According to HISS, the complex formed by tin at the silicon position and sulfur at the oxygen position in α-quartz SiO2 (overall spin moment 0 μB when the defect charge is +2, 1 μB when it is +1, metastable arrangement when it is +1) (remark: it has rearranged away from the named sites; one charge is never the lowest (negative U); one vibration describes it poorly; such values missed their lab check) has a SHR in charge state +2, from the geometry of charge state +1 of 77, a ħω_eff, charge state q = +2, along the +2/+1 configuration coordinate of 22 meV, a SHR in charge state +1, from the geometry of charge state +2 of 120, a ħω_eff, charge state q = +1, along the +2/+1 configuration coordinate of 16 meV, a PL band width W(0 K) for electron capture by the +2 state of 0.59 eV and a photoluminescence linewidth at 0 K for recombination of a valence-band hole with the defect in charge state +1 of 0.52 eV.